Computed values

Q: What does r²SCAN give for the (111) surface plane of cubic ScPdPtGa [F4̄3m, cubic] (outermost layer Sc, subsurface Pt and, on the other side, outermost layer Pd, subsurface Ga)?
A: The γ_avg is 1.39 J/m2 and the average isotropic surface stress (positive = tensile) is 3.0 N/m.

Q: What does r2SCAN+rVV10 with HSE06 band edges give for a S vacancy (V_S) in monoclinic Si₂SeS₃ [Cm, monoclinic] (site 2a at 0.89 0 0.1)?
A: The acceptor ionization energy (0/-1) is 3.19 eV and the (0/-1) charge transition level below the CBM is 0.30 eV.

Task: estimate the r2SCAN+rVV10 result for the (101̄) surface plane of monoclinic Sn₂TeSe₆ [C2/m, monoclinic] (outermost layer half a layer of Se, subsurface half a layer of Se, Sn, Se and Sn and, on the other side, outermost layer Se, subsurface half a layer of Se, Te, half a layer of Se and Sn).
Answer: γ_avg 0.30 J/m2 and average isotropic surface stress (positive = tensile) 0.2 N/m

Q: What does HSE give for Fᵢ diffusion in tetragonal SnO₂ [P4₂/mnm, tetragonal] (rutile, q = -1)?
A: The E_mig along [0 0 1] is 0.07 eV.

Q: What does HSE give for antisite Zn on the P sublattice (Zn_P) in orthorhombic Sr₂ZnP₂ [Cmc2₁, orthorhombic] (site 4a at 0 0.17 0.72) (remark: further charges may be stable)?
A: The (-1/-2) charge transition level above the VBM is 1.49 eV and the (-1/-2) charge transition level below the CBM is 0.05 eV.

Task: estimate the r²SCAN result for the (201) surface plane of tetragonal AgTaO₃ [P4/mbm, tetragonal] (outermost layer half a layer of AgO, subsurface O, from the bulk band edges).
Answer: IP 6.1 eV

Q: What does r2SCAN+rVV10 give for monoclinic BiPaS₄ [C2/m, monoclinic]?
A: The V/N is 27 Å^3/atom.

Task: estimate the HSE result for O vacancy in Ag3BiO3 [I41] (site 8b at 0.04 0.91 0.66).
Answer: (+2/+1) charge transition level above the VBM 0.92 eV, (+2/+1) charge transition level below the CBM 1.70 eV, (+1/0) charge transition level above the VBM 0.94 eV and donor ionization energy (+1/0) 1.67 eV

Q: What does r²SCAN give for the (001) surface plane of tetragonal Ti₂Pt₂GaSb [I4̄2d, tetragonal] (outermost layer 2 Pt, subsurface Ti₂GaSb, from the bulk band edges)?
A: The electron affinity (EA) is 4.1 eV.

Q: What does HSE give for S-site F (F_S) in monoclinic Cu₂CdSiSeS₃ [Cm, monoclinic] (site 4b at 0.36 0.28 0.23)?
A: The (+1/0) charge transition level above the VBM is 1.91 eV, the donor ionization energy (+1/0) is 0.18 eV, the acceptor ionization energy (0/-1) is 1.98 eV and the (0/-1) charge transition level below the CBM is 0.11 eV.

Task: estimate the r2SCAN with HSE06 band edges result for Ge-site Ga (Ga_Ge) in monoclinic AgAlGe₂O₆ [C2/c, monoclinic] (remark: further charges may be stable).
Answer: acceptor ionization energy (0/-1) 1.42 eV and (0/-1) charge transition level below the CBM 1.82 eV

Task: estimate the r²SCAN result for the (001) surface plane of tetragonal V₇Ge [I4/mmm, tetragonal] (outermost layer 2 V, subsurface 2 V and 2 V and, on the other side, outermost layer VGe, subsurface 2 V).
Answer: γ_avg 1.97 J/m2 and average isotropic surface stress (positive = tensile) 1.7 N/m

Task: estimate the r2SCAN with HSE06 band edges result for Zn-site Al (Al_Zn) in cubic ZnRh₂Se₄ [Fd3̄m, cubic].
Answer: unpaired-electron count n_unp at a net charge of +1 0.00 and unpaired-electron count n_unp at a net charge of 0 1

Q: What does r²SCAN give for the (112̄0) surface plane of hexagonal Zn₄InGaO₇ [P6₃/mmc, hexagonal] (outermost layer Zn₄InGaO₇, subsurface Zn₄InGaO₇)?
A: The surface energy per unit area is 1.2 J/m2.

Task: estimate the r2SCAN+rVV10 result for rhombohedral CaLaRh [R3̄m, rhombohedral].
Answer: layer thickness between outermost atomic planes 9.10 Å, monolayer strain on release from the crystal 0.6 %, interlayer distance in the bulk crystal 12.73 Å and shortest interlayer contact 4.15 Å

Q: What does r2SCAN with HSE06 band edges give for Li on Ca's site in CaMg3GeN4 [Cm] (in equilibrium with the phases into which the crystal would decompose) (remark: further charges may be stable)?
A: The E_f(q = 0, E_F = E_VBM) is 2.18 eV and the E_f(q = -1, E_F = E_VBM) is 2.86 eV.